According to HISS, PdAu4La (space group F-43m, #216) has a lowest zone-center optical phonon frequency (negative if imaginary) of 42.93 cm⁻¹.
At the HSE06+D3(BJ) level, TiSe2 (space group P6_3mc, #186) shows a lowest zone-center optical phonon frequency (negative if imaginary) of 30.06 cm⁻¹.
According to DFT (LDA), SnCuSb2 (space group Cmmm, #65) has a lowest zone-center optical phonon frequency (negative if imaginary) of 66.82 cm⁻¹.
According to DFT-PBEsol, ZnLiCsO2 (space group I-4m2, #119) has a lowest zone-center optical phonon frequency (negative if imaginary) of 47.82 cm⁻¹, an average high-frequency dielectric constant of 3.949, a mean long-wavelength refractive index of 1.987 and an optical anisotropy Δn (ne − no) of -0.041.
At the PET-OMat-S (machine-learned potential) level, SnMnAgCuSe4 (space group I-4, #82) shows a lowest zone-center optical phonon frequency (negative if imaginary) of 40.80 cm⁻¹.
At the DFT-r2SCAN level, ordered Ga0.5Al0.5P (space group Pmn2_1, #31) shows a lowest zone-center optical phonon frequency (negative if imaginary) of 89.32 cm⁻¹, a lattice thermal conductivity (κxx + κyy + κzz)/3 at 300 K of 47.21 W/m-K and an average lattice thermal conductivity of the isotopically pure crystal at 300 K of 48.31 W/m-K.
At the DFT-PBEsol level, Zr3VCN (space group Imm2) shows a lowest zone-center optical phonon frequency (negative if imaginary) of 159.6 cm⁻¹.
At the rVV10 level, Zr2TiS3H3I3 (space group Cm) (on the lattice of Zr2TiS3H3Br3) shows a lowest zone-center optical phonon frequency (negative if imaginary) of 109.2 cm⁻¹.
According to DFT-HSE06, Co4Al3Sn (space group P4/mmm) (on the lattice of Co4Al3Ge) (remark: doubtful) has a lowest zone-center optical phonon frequency (negative if imaginary) of 112.5 cm⁻¹.
According to DFT-r2SCAN, MgPb4TeSe4 (space group I4/m, #87) has a lowest zone-center optical phonon frequency (negative if imaginary) of 23.46 cm⁻¹.
At the DFT-PBEsol level, InTa2C (space group R3m, #160) shows a lowest zone-center optical phonon frequency (negative if imaginary) of 80.67 cm⁻¹.
According to DFT-r2SCAN, ZnYLaCa (space group I4/mmm, #139) has a lowest zone-center optical phonon frequency (negative if imaginary) of 58.61 cm⁻¹.